DFT results

We ran MACE-MPA-0 (machine-learned potential) on a neutral Ba vacancy in BaAg2Sn3 (P6/mmm) (36-atom cell, from the pure elements) and found that its formation enthalpy is 2.62 eV.
When Zn$_{4}$Ir$_{2}$Ca (#139) is calculated with HSEsol, the electronic DOS in a window of about ±0.2 eV centered on the Fermi energy is 0.363 states/eV per atom.
When a substitutional Ba impurity at the Sr site (Ba_Sr) in tetragonal strontium calcium indium nitride Sr2CaInN (P4/mmm) (on 1 of 12 sublattice sites) is calculated with optB88-vdW, the electronic DOS in a window of about ±0.4 eV centered on the Fermi energy is 0.885 states/eV per atom.
When the (010) face of Zn$_{6}$CaSr$_{5}$ (#65) (8.0 Å thick) is calculated with DFT (PBEsol), the theoretical bandgap is 0.00 eV.